First-principles data

crystal	space group	system	method	remark	result
LaY2ScSe6	R3, No. 146	p-type conduction	r²SCAN + spin-orbit coupling	-	highest power factor over relaxation time (with a coefficient of at least 100 microvolt per K, 300 K) 6.2 ×10¹⁰ W/(m K² s)
Ba2ZnAs2	Ibam	electrons	HSE06 + spin-orbit coupling	-	highest power factor over relaxation time (300 K) 8.7 ×10¹⁰ W/(m K² s); highest power factor over relaxation time (600 K) 30 ×10¹⁰ W/(m K² s); highest power factor over relaxation time (900 K) 54 ×10¹⁰ W/(m K² s)
Ag2HgGeTe4	I-4	holes	HSE06 + spin-orbit coupling	-	highest power factor over relaxation time (300 K) 5.1 ×10¹⁰ W/(m K² s); highest power factor over relaxation time (600 K) 15 ×10¹⁰ W/(m K² s); highest power factor over relaxation time (900 K) 29 ×10¹⁰ W/(m K² s)
Ba2La2O5	Pnma, No. 62	negative charge carriers (e⁻)	r²SCAN + spin-orbit coupling	-	highest power factor over relaxation time (300 K) 3.1 ×10¹⁰ W/(m K² s); highest power factor over relaxation time (600 K) 7.4 ×10¹⁰ W/(m K² s); highest power factor over relaxation time (900 K) 12 ×10¹⁰ W/(m K² s)
Zr3Pd4Bi4	I-42m, No. 121	negative charge carriers (e⁻)	HSE06 + spin-orbit coupling	-	highest power factor over relaxation time (with a coefficient of at least 100 microvolt per K, 300 K) 2.4 ×10¹⁰ W/(m K² s); highest power factor over relaxation time (with a coefficient of at least 100 microvolt per K, 600 K) 35 ×10¹⁰ W/(m K² s)
CuTaO3	Pnma	electrons	HSE06 + spin-orbit coupling	-	highest power factor over relaxation time (300 K) 31 ×10¹⁰ W/(m K² s); highest power factor over relaxation time (600 K) 70 ×10¹⁰ W/(m K² s); highest power factor over relaxation time (900 K) 100 ×10¹⁰ W/(m K² s)
Y2GeNbN5	Cmc2_1, No. 36	p-type conduction	r²SCAN + spin-orbit coupling	The undoped crystal's own electrons and holes change the coefficient by 10 μV/K or more up to 10¹⁸ per cm³ at 600 K and up to 10¹⁹ at 900 K, and the second set's often at heavier doping and lower temperature too. Those values, of which some even have their sign reversed, hang on the gap, and on giving electrons and holes the same relaxation time. r2SCAN usually makes a gap too narrow. HSE06 gives these bands a gap of 1.09 eV	highest power factor over relaxation time (300 K) 5.9 ×10¹⁰ W/(m K² s); highest power factor over relaxation time (600 K) 16 ×10¹⁰ W/(m K² s); highest power factor over relaxation time (900 K) 26 ×10¹⁰ W/(m K² s)
SrYAgSe3	Cmcm, No. 63	p-type conduction	r²SCAN + spin-orbit coupling	-	highest power factor over relaxation time (with a coefficient of at least 100 microvolt per K, 300 K) 5.3 ×10¹⁰ W/(m K² s)
Zn4B6O12S	I-43m, No. 217	p-type conduction	r²SCAN + spin-orbit coupling	The holes are so heavy that they may hop rather than move in bands, which the calculation assumes	highest power factor over relaxation time (300 K) 23 ×10¹⁰ W/(m K² s); highest power factor over relaxation time (600 K) 25 ×10¹⁰ W/(m K² s); highest power factor over relaxation time (900 K) 26 ×10¹⁰ W/(m K² s)
LaTiSbO6	P312, No. 149	p-type conduction	r²SCAN + spin-orbit coupling	The holes are so heavy that they may hop rather than move in bands, which the calculation assumes	highest power factor over relaxation time (300 K) 18 ×10¹⁰ W/(m K² s); highest power factor over relaxation time (600 K) 24 ×10¹⁰ W/(m K² s); highest power factor over relaxation time (900 K) 27 ×10¹⁰ W/(m K² s)
langasite-type La3Ga5HfO14	-	p-type conduction	HSE06 + spin-orbit coupling	-	highest power factor over relaxation time (300 K) 15 ×10¹⁰ W/(m K² s); highest power factor over relaxation time (600 K) 17 ×10¹⁰ W/(m K² s); highest power factor over relaxation time (900 K) 16 ×10¹⁰ W/(m K² s)
monoclinic RbTaO3	C2/m, No. 12	p-type conduction	HSE06 + spin-orbit coupling	The holes are so heavy that they may hop rather than move in bands, which the calculation assumes	highest power factor over relaxation time (300 K) 4.3 ×10¹⁰ W/(m K² s); highest power factor over relaxation time (600 K) 4.5 ×10¹⁰ W/(m K² s); highest power factor over relaxation time (900 K) 5.8 ×10¹⁰ W/(m K² s)
Na2AuSb	Cmcm, No. 63	p-type conduction	HSE06 + spin-orbit coupling	-	highest power factor over relaxation time (300 K) 17 ×10¹⁰ W/(m K² s); highest power factor over relaxation time (600 K) 45 ×10¹⁰ W/(m K² s); highest power factor over relaxation time (900 K) 81 ×10¹⁰ W/(m K² s)
Cs3TbF6	Fm-3m	electrons	r²SCAN + spin-orbit coupling	-	highest power factor over relaxation time (300 K) 2.9 ×10¹⁰ W/(m K² s); highest power factor over relaxation time (600 K) 8.0 ×10¹⁰ W/(m K² s); highest power factor over relaxation time (900 K) 14 ×10¹⁰ W/(m K² s)
Rb2SnAs2	Ibam	electrons	HSE06 + spin-orbit coupling	-	highest power factor over relaxation time (with a coefficient of at least 100 microvolt per K, 300 K) 18 ×10¹⁰ W/(m K² s)
Cd(C4H3N2Cl)2(SCN)2	P-1, No. 2	p-type conduction	HSE06 + spin-orbit coupling	The holes are so heavy that they may hop rather than move in bands, which the calculation assumes	highest power factor over relaxation time (300 K) 8.3 ×10¹⁰ W/(m K² s); highest power factor over relaxation time (600 K) 6.8 ×10¹⁰ W/(m K² s); highest power factor over relaxation time (900 K) 5.9 ×10¹⁰ W/(m K² s)
ordered InAs0.25P0.75	Amm2, No. 38	negative charge carriers (e⁻)	r²SCAN + spin-orbit coupling	-	highest power factor over relaxation time (with a coefficient of at least 100 microvolt per K, 900 K) 4.8 ×10¹⁰ W/(m K² s)
rutile SnO2	P4_2/mnm, No. 136	negative charge carriers (e⁻)	r²SCAN + spin-orbit coupling	-	highest power factor over relaxation time (300 K) 1.9 ×10¹⁰ W/(m K² s); highest power factor over relaxation time (600 K) 5.4 ×10¹⁰ W/(m K² s); highest power factor over relaxation time (900 K) 9.7 ×10¹⁰ W/(m K² s)
CdGa2SnAs4	I-42m, No. 121	p-type conduction	r²SCAN + spin-orbit coupling	The undoped crystal's own electrons and holes change the coefficient by 10 μV/K or more up to 10¹⁹ per cm³ at 600 K and up to 10¹⁹ at 900 K, and the second set's often at heavier doping and lower temperature too. Those values, of which some even have their sign reversed, hang on the gap, and on giving electrons and holes the same relaxation time. r2SCAN usually makes a gap too narrow. HSE06 gives these bands a gap of 0.57 eV	highest power factor over relaxation time (300 K) 8.6 ×10¹⁰ W/(m K² s); highest power factor over relaxation time (600 K) 31 ×10¹⁰ W/(m K² s); highest power factor over relaxation time (900 K) 59 ×10¹⁰ W/(m K² s)
LaYO3	Imma	holes	HSE06 + spin-orbit coupling	-	highest power factor over relaxation time (300 K) 8.2 ×10¹⁰ W/(m K² s); highest power factor over relaxation time (600 K) 23 ×10¹⁰ W/(m K² s); highest power factor over relaxation time (900 K) 32 ×10¹⁰ W/(m K² s)
Sr2C3	Fdd2, No. 43	negative charge carriers (e⁻)	HSE06 + spin-orbit coupling	-	highest power factor over relaxation time (300 K) 17 ×10¹⁰ W/(m K² s); highest power factor over relaxation time (600 K) 33 ×10¹⁰ W/(m K² s); highest power factor over relaxation time (900 K) 48 ×10¹⁰ W/(m K² s)
Ba3ZnNb2O9	P-3m1, No. 164	negative charge carriers (e⁻)	r²SCAN + spin-orbit coupling	-	highest power factor over relaxation time (300 K) 22 ×10¹⁰ W/(m K² s); highest power factor over relaxation time (600 K) 48 ×10¹⁰ W/(m K² s); highest power factor over relaxation time (900 K) 66 ×10¹⁰ W/(m K² s)
Cu2HgSiSe4	Pmn21	electrons	r²SCAN + spin-orbit coupling	The undoped crystal's own electrons and holes change the coefficient by 10 μV/K or more up to 10¹⁸ per cm³ at 600 K and up to 10¹⁹ at 900 K, and the second set's often at heavier doping and lower temperature too. Those values hang on the gap, and on giving electrons and holes the same relaxation time. r2SCAN usually makes a gap too narrow. HSE06 gives these bands a gap of 1.01 eV	highest power factor over relaxation time (300 K) 1.0 ×10¹⁰ W/(m K² s); highest power factor over relaxation time (600 K) 3.8 ×10¹⁰ W/(m K² s); highest power factor over relaxation time (900 K) 13 ×10¹⁰ W/(m K² s)
Na2UTeO7	Ama2, No. 40	negative charge carriers (e⁻)	HSE06 + spin-orbit coupling	The electrons are so heavy that they may hop rather than move in bands, which the calculation assumes	highest power factor over relaxation time (300 K) 3.8 ×10¹⁰ W/(m K² s); highest power factor over relaxation time (600 K) 3.1 ×10¹⁰ W/(m K² s); highest power factor over relaxation time (900 K) 2.7 ×10¹⁰ W/(m K² s)